HSE run on Cu1 Pd2 Ta1 [I4/mmm, No. 139], neutral Pd-site vacancy (VPd), 32-site supercell, all Δμ = 0 relative to the elemental phases (remark: doubtful: it includes the strain energy of another functional's geometry) finished: defect formation energy = 2.91 eV
GGA-PBEsol run on Ag3 Ba1 Ca1 O6 Sr1 [Cm, No. 8] (remark: doubtful: the cell and its end members may not have kept one structure) finished: formation energy referenced to the C2/m phases of BaSr2Ag3O6 and BaCa2Ag3O6 = 0.643 meV atom⁻¹
LDA+U run on Fe2 O6 Sc1 Sn1 [R3, No. 146], neutral Sc interstitial (Sc(i)), 40-atom supercell finished: density of electronic states g(E) within roughly 0.4 eV on either side of the Fermi level = 0.150 states/eV per atom, spin polarisation of the electronic states near the Fermi level = -7.22 %, total spin magnetic moment of the cell = 0.826 μB, max. atomic spin moment m_s = 4.152 μB
GGA-PBEsol run on Cr1 Ni5 [P4/mmm, No. 123] finished: bulk modulus = 241 GPa
AM05 run on Co2Pt3Cu [P4/mmm], (101) surface, 5.2 Å film finished: calculated bandgap = 0.00 eV
SevenNet-l3i5 (machine-learned potential) run on Al2 Y8 Zn1 [C2/m, No. 12] (remark: doubtful: it relaxed to a cell whose proportions differ from the given one's by over 8%) finished: bulk modulus = 47 GPa
GGA-PBEsol run on antifluorite magnesium germanide [Fm-3m, No. 225], (110) facet, 11.2 Å thick layer finished: electron affinity χ = 3.84 eV
r2SCAN+SOC run on As4 Ca2 Mg1 Pd3 [P-4m2, No. 115], Pt incorporated on the Pd sublattice (PtPd) (4-fold site), 1/12 substitution (remark: doubtful: it includes the strain energy of another functional's geometry) finished: ΔE_sub = 0.10 eV
r²SCAN run on CrRh [Cmmm] finished: density of electronic states g(E) within roughly 0.2 eV on either side of the Fermi level = 0.977 states/eV per atom, avg. Fermi velocity v_F = 2.872 10⁵ m/s
HSE run on SrCd2Ge2 [I4/mmm], neutral Cd-on-Ge antisite, 25-atom cell finished: density of electronic states g(E) within roughly 0.4 eV on either side of the Fermi level = 0.248 states/eV per atom
r²SCAN run on spinel nickel germanate, Cl incorporated on the O sublattice (ClO), 1/32 substitution finished: ΔE_sub = 3.92 eV
DFT-LDA run on As4 Ga2 Si1 Zn1 [I-42m, No. 121] finished: c33 = 117.4 GPa, c44 = 60.17 GPa, ν_H = 0.246, polycrystalline longitudinal sound velocity = 5.193 km/s, isotropic aggregate V_S = 3.014 km/s, Debye temperature from elastic constants = 358.0 K
r²SCAN run on D024 ZrPd3 [P63/mmc], (0001) surface, 6.9 Å film finished: density of electronic states g(E) within roughly 0.2 eV on either side of the Fermi level = 0.347 states/eV per atom
r²SCAN run on MgVO2 [I41/amd], Ti substituting for V, 1 in 8 finished: length of lattice vector a = 6.023 Å, unit cell dimension c = 8.481 Å, doped-site bond distance d_avg, averaged over the 6 nearest neighbours = 2.182 Å, relative change in volume per atom = 0.161 %
r²SCAN run on Ag8In2Ga [C2/m] finished: density of electronic states g(E) within roughly 0.4 eV on either side of the Fermi level = 0.269 states/eV per atom, formation energy referenced to the C2/m phases of Ag8In3 and Ag8Ga3 = 4.640 meV atom⁻¹
rVV10 run on TiHfTaSe6 [P3m1], neutral Se vacancy (site 4 of 6), 36-atom cell, from the pure elements finished: defect formation energy = 2.40 eV
MACE-MPA-0 (machine-learned potential) run on Bi1 Ca1 Cl1 S2 [C2/m, No. 12], (100) facet, 6.6 Å thick layer finished: γ_surf = 0.34 J m-2
GGA-PBEsol run on Ga1 In1 Te3 [P21/c, No. 14], (001) facet, 5.5 Å thick layer finished: γ_surf = 0.19 J m-2
r2SCAN+rVV10 run on Ta4Mo [R-3m], (10-11) surface, 11.5 Å film finished: E_vac − E_F = 3.75 eV
r²SCAN run on Fe1 Ga1 Mn1 Ni1 [F-43m, No. 216] finished: cell volume per atom = 11.7 Å^3/atom
HSE run on Ba1 Pt1 Zn3 [Cmc21, No. 36], (010) facet, 6.0 Å thick layer finished: E_vac − E_F = 2.66 eV
GGA-PBEsol run on Ni3 Pt3 Ti2 [Pmmm, No. 47], Hf incorporated on the Ti sublattice (HfTi), 1/8 substitution finished: ΔE_sub = -0.31 eV
HSE run on caesium borohydride, (001) slab, thickness: approx. 14 Å, indexing: ordered cell finished: calculated minimum direct energy gap = 6.631 eV
GGA-PBEsol run on Se4 Si1 Zr1 [I41/a, No. 88] finished: enthalpy of formation = -0.72 eV/atom
PBEsol+DMFT run on Cr2 N5 W3 [P-6m2, No. 187] finished: long-time d-shell moment in the paramagnet (maximum over sites) = 0.755 μB, largest instantaneous d-shell moment m_inst = 2.111 μB
HSE run on AgZn2GaO4 [I-42m], (100) surface, 4.8 Å film finished: electron affinity χ = 5.15 eV
r2SCAN+SOC run on CaP [P-62m], Sb substituting for P (site 2 of 2), 1 in 36 (remark: doubtful: it includes the strain energy of another functional's geometry) finished: ΔE_sub = 0.80 eV
LAK run on La1 Pt1 Sn1 [P31m, No. 157], neutral Pt-site vacancy (VPt) (next to 3 La and 6 Sn), 27-atom supercell finished: density of electronic states g(E) within roughly 0.4 eV on either side of the Fermi level = 0.398 states/eV per atom
HSE03 run on Ta6Nb [C2/m], (100) surface, 10.3 Å film (remark: doubtful: it includes the strain energy of another functional's geometry) finished: γ_surf = 2.71 J m-2
HISS run on Al3 Ir1 Pd2 Y3 [P-62m, No. 189], (10-10) facet, 12.1 Å thick layer finished: density of electronic states g(E) within roughly 0.2 eV on either side of the Fermi level = 0.546 states/eV per atom
optB88-vdW run on Hf1 K2 O6 Ta1 [Fm-3m, No. 225], Sr incorporated on the K sublattice (SrK), 1/8 substitution (remark: doubtful: it includes the strain energy of another functional's geometry) finished: ΔE_sub = -4.56 eV
DFT-LDA run on Al5 Pt4 Rh1 [P4/m, No. 83] (remark: doubtful: it includes the strain energy of another functional's geometry) finished: enthalpy of formation = -0.95 eV/atom